Relaxed structures from a DFT study of the recoil ejection of Br from the surface of a rearranged form of amorphous Al2O3 with OH, then modified (OH replaced by Br: 0.9 per nm²)

They can include metastable forms, forms that only their symmetry keeps from distorting, and reference structures, such as a clean host or a free molecule. Many lattices were held, and may come from another functional. Learned potentials proposed many of the starting structures, and made any amorphous part.

A slab (36 Al, 1 Br, 13 H and 60 O atoms), relaxed in r2SCAN with the first 52 atoms held:
110
Lattice="10.3634 0 0 -0.0736 10.699 0 0 0 25.9" pbc="T T F"
H 0.559 4.656 2
H 9.607 0.713 2.199
H 5.632 10.403 2.731
O 0.467 5.129 2.829
O 9.748 10.666 2.761
H 9.216 6.821 3.071
O 5.081 10.394 3.52
H 5.85 3.325 3.611
H 1.074 0.032 3.696
O 8.667 6.339 3.703
O 9.895 2.857 3.856
O 7.309 9.059 3.923
O 7.394 1.112 4.008
O 5.21 2.731 4.013
O 2.407 3.369 4.13
Al 9.449 4.684 4.081
Al 1.776 5.05 4.104
O 2.843 6.349 4.106
Al 8.641 10.293 4.097
O 1.708 0.529 4.281
Al 1.059 2.227 4.485
Al 5.694 1.061 4.626
O 7.882 4.029 4.639
O 9.609 8.793 4.656
Al 8.473 2.212 4.85
Al 5.698 9.097 4.78
Al 8.071 7.672 4.858
O 3.776 9.044 5.201
Al 3.864 3.176 5.336
O 0.419 4.942 5.326
O 9.387 0.712 5.424
Al 3.141 7.388 5.432
O 4.031 1.361 5.509
O 6.329 7.542 5.528
Al 2.936 10.63 5.5
O 5.972 10.427 5.972
Al 6.879 4.149 6.114
O 0.801 2.328 6.245
O 5.134 4.168 6.174
Al 10.305 8.272 6.16
O 1.593 7.613 6.329
O 9.011 7.104 6.36
O 7.605 2.534 6.503
O 2.728 4.054 6.619
Al 0.226 0.58 6.739
O 4.096 6.629 6.674
Al 0.954 4.024 6.782
O 1.936 10.629 6.955
O 7.274 5.504 7.122
Al 5.875 6.843 7.183
O 9.971 9.604 7.252
Al 4.009 4.947 7.604
Al 5.991 10.044 7.668
Al 8.953 5.983 7.775
O 10.014 4.481 7.882
Al 8.014 1.76 8.028
Al 1.763 7.215 8.047
O 7.604 0.013 8.197
O 6.181 8.338 8.219
O 9.821 1.293 8.275
H 5.116 2.839 8.384
O 4.192 3.151 8.423
O 2.46 5.698 8.548
O 0.065 7.076 8.52
Al 2.732 10.358 8.503
O 4.532 10.518 8.616
O 5.202 5.761 8.67
Al 9.071 9.98 8.781
O 2.447 8.635 8.898
O 6.906 2.491 9.097
O 2.185 0.978 9.479
O 1.443 3.305 9.559
Al 10.232 4.348 9.676
O 8.687 5.621 9.676
O 8.573 8.466 9.672
Al 3.185 2.659 9.818
Al 0.459 1.655 9.917
Al 6.82 8.321 9.906
Al 2.329 5.342 10.287
Al 9.897 7.116 10.281
O 9.471 0.145 10.404
Al 4.949 5.646 10.413
Al 4.762 10.692 10.439
Al 6.184 2.723 10.629
O 9.603 2.931 10.561
O 4.673 1.74 10.698
O 3.619 4.249 10.697
O 0.65 5.619 10.689
Al 2.692 8.323 10.668
O 6.425 9.971 10.657
O 6.311 6.92 10.828
O 3.395 6.729 10.858
O 6.241 4.446 11.032
O 0.876 8.286 11.049
Al 7.598 5.667 11.141
O 3.54 9.725 11.161
Al 7.945 0.14 11.339
H 0.481 9.151 11.254
O 1.238 1.451 11.716
O 7.374 1.813 11.723
H 1.887 0.74 11.838
O 8.854 6.909 11.823
Al 8.767 2.854 12.085
H 8.634 7.687 12.359
H 0.651 1.624 12.522
O 8.363 4.542 12.459
H 9.067 5.063 12.875
O 9.783 2.171 13.317
Br 8.277 9.789 13.392
H 9.443 1.518 13.94
